Calculated properties

AgAlF6 (space group #148); SevenNet-0 (machine-learned potential); Hill shear modulus: 21.61 GPa; Young's modulus (Voigt–Reuss–Hill average): 52.86 GPa; c11: 53.94 GPa; c12: 3.78 GPa; c13: 30.48 GPa; c33: 76.14 GPa
NbMo4 (space group #166); PET-OMat-S (machine-learned potential); lowest zone-center optical phonon frequency (negative if imaginary): 197.7 cm-1
ZrVSn (space group #129); OFR2; ΔEf: -0.33 eV atom⁻¹
Ti2Sn2Te3SSe4 (space group #1); MACE-MPA-0 (machine-learned potential); V/N: 34.0 Å^3/atom
GaAl2N3 (space group #44); r²SCAN+D3(BJ) (remark: without LO-TO splitting); highest-frequency Γ mode without LO–TO splitting: 738 cm-1
La6As2Se3S (space group #5); PET-OMat-S (machine-learned potential); Hill shear modulus: 33.92 GPa; Young's modulus (Voigt–Reuss–Hill average): 87.13 GPa; Poisson's ratio (Voigt–Reuss–Hill average): 0.284; vL (polycrystal): 4.292 km s⁻¹; shear sound speed (polycrystalline): 2.356 km s⁻¹; θD^el: 256.4 K
NbPt3 (space group #221); WC; density of electronic states g(E) within roughly 0.2 eV on either side of the Fermi level: 1.366 states/eV per atom; mean Fermi speed: 2.517 10⁵ m/s
Pt2CuB (space group #164); r2SCAN meta-GGA; lowest zone-center optical phonon frequency (negative if imaginary): 125.5 cm-1